Calculated properties

We ran r2SCAN ΔSCF on r2SCAN+rVV10 geometries on an O atom (bonded to C and Sn) of intact adsorbed Sn(OMe)4 on adsorbate-free Cu(111) (areal coverage of 1.14 per square nanometer) (remark: not checked against measurements; partly dissociated, with a bond stretched by over 18%) and found that its initial-state part of the O 1s shift (relative to O bonded to C and Sn in gaseous Sn(OMe)4, after adding the adsorbate-free surface's work function) is 0.21 eV.
When the band of the symmetric C-H stretch of CH3 bonded to Si (the higher in wavenumber of 2 such; one mode per cell) at the reacting site after the step O-H* + O-SiMe2(NMe2)* → (O)2SiMe2* + HNMe2 (earlier: SiMe2(NMe2)2 binds at O-H and loses NMe2 as HNMe2) on a-InGaZnO4 with 6.9 surface OH sites per nm² (cell area 1.2 nm²) is calculated with rev-vdW-DF2 (remark: one small patch, and a learned potential made the glass; the product may have lower forms), the average length of the bonds undergoing the stretching vibration is 1.102 Å.